Calculated properties

diamond C(111):H surface (one H per top-layer C), band of the torsion of CH3 bonded to Si (2 modes per cell) at the reacting site after the step C-H* + SiMe3(NMe2) → C-SiMe3* + HNMe2, cell covering 0.9 square nanometres
functional: r²SCAN+rVV10
remark: not checked against measurements; the product may have lower forms; less sure, as it couples to atoms that were held
IR intensity per cell from the dynamic dipole normal to the surface: 0.0 km/mol

amorphous-phase InGaZnO4, O atom (bonded to 1 In, 1 Ga and 1 Zn; 3.16 Å from the defect) at interstitial H (charge +1; as a hydroxyl; nearest metals Ga at 2.4 Å, Ga at 2.7 Å, Zn at 2.7 Å, Ga at 2.8 Å and Ga at 3.2 Å)
functional: r2SCAN
remark: not checked against measurements; a learned potential made the glass; includes a lasting rearrangement of the glass; without the cell's charged background, about 0.2 eV higher per unit of positive charge; with the core hole its sign may differ
initial-state oxygen 1s core-electron binding energy minus its mean value in the film without defects: 0.23 eV
defect-induced initial-state shift in the O 1s binding energy of the same atom: 0.25 eV